First-principles data

InGaZnO4 (amorphous, quench rate = 270 K/ps), In atom (bonded to 6 O; 3.16 Å from the defect) at an O vacancy holding two H (charge 0; as two H on metals; the missing O was bonded to 1 In, 1 Ga and 2 Zn; nearest metals Ga at 1.9 Å, Zn at 2.1 Å, Zn at 3.1 Å, In at 3.3 Å and In at 3.4 Å) by r2SCAN (remark: not checked against measurements; a learned potential made the glass; includes a lasting rearrangement of the glass; with the core hole its sign may differ) -> initial-state indium 1s core-electron binding energy minus its mean value in the film without defects 0.54 eV, initial-state In 1s core-level shift (CLS) from the same atom's binding energy in the pristine structure 0.68 eV
amorphous In-Ga-Zn oxide (In:Ga:Zn = 2:1:2), In atom (bonded to 5 O; to 6 O without the defect; 2.50 Å from the defect) at an O vacancy holding one H (charge +1; as H on metal; the missing O was bonded to 3 In and 1 Ga; nearest metals Ga at 1.9 Å, In at 2.2 Å, In at 2.4 Å, In at 2.5 Å and Ga at 3.4 Å) by r2SCAN (remark: not checked against measurements; a learned potential made the glass; without the cell's charged background, about 0.2 eV higher per unit of positive charge; with the core hole its sign may differ) -> initial-state indium 1s core-electron binding energy minus its mean value in the film without defects 0.10 eV, initial-state In 1s core-level shift (CLS) from the same atom's binding energy in the pristine structure 0.17 eV
a-InGaZnO (In:Ga:Zn = 3:1:1), In atom (bonded to 5 O; to 6 O without the defect; 2.50 Å from the defect) at an O vacancy holding one H (charge +1; as H on metal; the missing O was bonded to 3 In and 1 Ga; nearest metals Ga at 2.0 Å, In at 2.3 Å, In at 2.4 Å, In at 2.5 Å and In at 2.9 Å) by r2SCAN (remark: not checked against measurements; a learned potential made the glass; without the cell's charged background, about 0.2 eV higher per unit of positive charge; with the core hole its sign may differ) -> initial-state indium 1s core-electron binding energy minus its mean value in the film without defects 0.49 eV, initial-state In 1s core-level shift (CLS) from the same atom's binding energy in the pristine structure 0.31 eV
a-InGaZnO (In:Ga:Zn = 2:1:1), In atom (neighbours O at 2.04, 2.09, 2.14 and 2.17 Å; nearest metal Zn at 3.25 Å; 2.22 Å from the defect) at an O vacancy (charge +2; the missing O was bonded to 2 In and 1 Ga; nearest metals In at 2.2 Å, Ga at 2.7 Å, Zn at 2.7 Å, In at 2.7 Å and Zn at 3.0 Å) by r2SCAN (remark: not checked against measurements; a learned potential made the glass; without the cell's charged background, about 0.2 eV higher per unit of positive charge; with the core hole its sign may differ) -> initial-state indium 1s core-electron binding energy minus its mean value in the film without defects 0.93 eV, initial-state In 1s core-level shift (CLS) from the same atom's binding energy in the pristine structure 0.65 eV
non-crystalline In2O3, In atom (bonded to 6 O; 3.86 Å from the defect) at an O vacancy (charge +2; the missing O was bonded to 3 In; nearest metals In at 2.4 Å, In at 2.6 Å, In at 2.8 Å, In at 3.8 Å and In at 3.9 Å) by r2SCAN (remark: not checked against measurements; a learned potential made the glass; without the cell's charged background, about 0.2 eV higher per unit of positive charge; with the core hole its sign may differ) -> initial-state indium 1s core-electron binding energy minus its mean value in the film without defects -0.24 eV, initial-state In 1s core-level shift (CLS) from the same atom's binding energy in the pristine structure -0.21 eV
a-InGaZnO (In:Ga:Zn = 5:1:6), In atom (with a share of the trapped electrons; neighbours O at 2.07, 2.20 and 2.41 Å; H at 2.19 Å; nearest metal Zn at 2.61 Å; 2.18 Å from the defect) at an O vacancy holding one H (charge -1; as H on metal; the missing O was bonded to 1 In, 1 Ga and 1 Zn; nearest metals Ga at 1.6 Å, In at 2.2 Å, Zn at 2.9 Å, In at 3.3 Å and In at 3.5 Å) by r2SCAN (remark: not checked against measurements; a learned potential made the glass; it may ionize in a larger cell; metals trap two of the electrons, and in HSE06 such forms are almost never as stable as charge +1; without the cell's charged background, about 0.2 eV higher per unit of positive charge; with the core hole its sign may differ) -> initial-state indium 1s core-electron binding energy minus its mean value in the film without defects 0.16 eV, initial-state In 1s core-level shift (CLS) from the same atom's binding energy in the pristine structure 0.30 eV
amorphous In-Zn mixed oxide with a molar In-to-Zn ratio of 1:2, In atom (bonded to 6 O; 3.58 Å from the defect) at an O vacancy holding one H (charge +1; as H on metal; the missing O was bonded to 1 In and 2 Zn; nearest metals Zn at 1.9 Å, In at 2.0 Å, Zn at 2.0 Å, In at 3.2 Å and Zn at 3.3 Å) by r2SCAN (remark: not checked against measurements; a learned potential made the glass; without the cell's charged background, about 0.2 eV higher per unit of positive charge; with the core hole its sign may differ) -> initial-state indium 1s core-electron binding energy minus its mean value in the film without defects 0.06 eV, initial-state In 1s core-level shift (CLS) from the same atom's binding energy in the pristine structure 0.12 eV
a-InGaZnO (In:Ga:Zn = 1:1:2), In atom (bonded to 6 O; 3.39 Å from the defect) at an O vacancy (charge 0; the missing O was bonded to 1 In, 1 Ga and 2 Zn; nearest metals Ga at 1.7 Å, Zn at 1.7 Å, In at 1.8 Å, Zn at 2.3 Å and In at 3.4 Å) by r2SCAN (remark: not checked against measurements; a learned potential made the glass; with the core hole its sign may differ) -> initial-state indium 1s core-electron binding energy minus its mean value in the film without defects 0.01 eV, initial-state In 1s core-level shift (CLS) from the same atom's binding energy in the pristine structure 0.12 eV
a-InGaZnO (In:Ga:Zn = 4:2:3), In atom (bonded to 5 O; to 6 O without the defect; 2.18 Å from the defect) at an O vacancy holding one H (charge -1; as H on metal; the missing O was bonded to 3 In and 1 Zn; nearest metals In at 1.9 Å, In at 2.2 Å, In at 2.2 Å, In at 2.4 Å and Zn at 2.9 Å) by r2SCAN (remark: not checked against measurements; a learned potential made the glass; it may ionize in a larger cell; metals trap two of the electrons, and in HSE06 such forms are almost never as stable as charge +1; without the cell's charged background, about 0.2 eV higher per unit of positive charge; with the core hole its sign may differ) -> initial-state indium 1s core-electron binding energy minus its mean value in the film without defects -0.24 eV, initial-state In 1s core-level shift (CLS) from the same atom's binding energy in the pristine structure 0.31 eV
amorphous In-Ga mixed oxide with a molar In-to-Ga ratio of 3:1, In atom (bonded to 6 O; 3.50 Å from the defect) (the higher in shift of 2 such) at an O vacancy holding two H (charge +2; as one H on metal and a hydroxyl; the missing O was bonded to 1 In and 2 Ga; nearest metals Ga at 1.7 Å, Ga at 2.2 Å, In at 2.4 Å, In at 3.2 Å and Ga at 3.4 Å) by r2SCAN (remark: not checked against measurements; a learned potential made the glass; includes a lasting rearrangement of the glass; without the cell's charged background, about 0.2 eV higher per unit of positive charge; with the core hole its sign may differ) -> initial-state indium 1s core-electron binding energy minus its mean value in the film without defects 0.35 eV, initial-state In 1s core-level shift (CLS) from the same atom's binding energy in the pristine structure -0.02 eV
amorphous In-Ga oxide (In:Ga = 1:1), In atom (bonded to 6 O; 3.99 Å from the defect) at an O vacancy holding two H (charge +2; as one H on metal and a hydroxyl; the missing O was bonded to 2 In and 1 Ga; nearest metals Ga at 1.9 Å, In at 2.3 Å, In at 2.3 Å, Ga at 3.6 Å and In at 3.7 Å) by r2SCAN (remark: not checked against measurements; a learned potential made the glass; without the cell's charged background, about 0.2 eV higher per unit of positive charge; with the core hole its sign may differ) -> initial-state indium 1s core-electron binding energy minus its mean value in the film without defects 0.26 eV, initial-state In 1s core-level shift (CLS) from the same atom's binding energy in the pristine structure 0.12 eV
amorphous In-Ga mixed oxide with a molar In-to-Ga ratio of 1:2, In atom (bonded to 5 O and 1 H; to 5 O without the defect; 1.97 Å from the defect) at an O vacancy holding one H (charge +1; as H on metal; the missing O was bonded to 2 In and 1 Ga; nearest metals Ga at 1.9 Å, In at 2.2 Å, In at 2.4 Å, Ga at 3.0 Å and Ga at 3.4 Å) by r2SCAN (remark: not checked against measurements; a learned potential made the glass; without the cell's charged background, about 0.2 eV higher per unit of positive charge; with the core hole its sign may differ) -> initial-state indium 1s core-electron binding energy minus its mean value in the film without defects 0.77 eV, initial-state In 1s core-level shift (CLS) from the same atom's binding energy in the pristine structure 0.66 eV
a-InGaZnO (In:Ga:Zn = 1:3:2), In atom (with a share of the trapped electrons; neighbours O at 2.23, 2.37, 2.50 and 2.50 Å; nearest metal Zn at 2.98 Å; 2.7 Å from the defect) at interstitial H (charge -1; as a hydroxyl; nearest metals Zn at 2.5 Å, In at 2.7 Å, Ga at 2.8 Å, In at 2.8 Å and In at 3.0 Å) by r2SCAN (remark: not checked against measurements; a learned potential made the glass; metals trap two of the electrons, and in HSE06 such forms are almost never as stable as charge +1; includes a lasting rearrangement of the glass; without the cell's charged background, about 0.2 eV higher per unit of positive charge; with the core hole its sign may differ) -> initial-state indium 1s core-electron binding energy minus its mean value in the film without defects 0.43 eV, initial-state In 1s core-level shift (CLS) from the same atom's binding energy in the pristine structure 0.13 eV
a-InGaZnO (In:Ga:Zn = 10:1:1), In atom (bonded to 6 O; to 5 O without the defect; 3.04 Å from the defect) at an O vacancy holding one H (charge -1; as H on metal; the missing O was bonded to 4 In; nearest metals In at 1.7 Å, In at 1.9 Å, In at 2.2 Å, In at 3.1 Å and In at 3.7 Å) by r2SCAN (remark: not checked against measurements; a learned potential made the glass; it may ionize in a larger cell; metals trap two of the electrons, and in HSE06 such forms are almost never as stable as charge +1; without the cell's charged background, about 0.2 eV higher per unit of positive charge; with the core hole its sign may differ) -> initial-state indium 1s core-electron binding energy minus its mean value in the film without defects 0.19 eV, initial-state In 1s core-level shift (CLS) from the same atom's binding energy in the pristine structure -0.12 eV
amorphous In-Ga-Zn oxide (In:Ga:Zn = 1:1:4), In atom (bonded to 5 O; 3.71 Å from the defect) at interstitial H (charge +1; as a hydroxyl; nearest metals Ga at 2.5 Å, Zn at 2.5 Å, Zn at 2.6 Å, Zn at 2.7 Å and In at 2.8 Å) by r2SCAN (remark: not checked against measurements; a learned potential made the glass; without the cell's charged background, about 0.2 eV higher per unit of positive charge; with the core hole its sign may differ) -> initial-state indium 1s core-electron binding energy minus its mean value in the film without defects -0.02 eV, initial-state In 1s core-level shift (CLS) from the same atom's binding energy in the pristine structure 0.08 eV
amorphous In-Zn mixed oxide with a molar In-to-Zn ratio of 2:1, In atom (bonded to 6 O; 3.29 Å from the defect) at interstitial H (charge -1; as H on metal; nearest metals Zn at 1.7 Å, In at 2.0 Å, Zn at 2.7 Å, In at 2.8 Å and In at 3.2 Å) by r2SCAN (remark: not checked against measurements; a learned potential made the glass; usually not the lowest form at this charge; without the cell's charged background, about 0.2 eV higher per unit of positive charge; with the core hole its sign may differ) -> initial-state indium 1s core-electron binding energy minus its mean value in the film without defects 0.15 eV, initial-state In 1s core-level shift (CLS) from the same atom's binding energy in the pristine structure 0.09 eV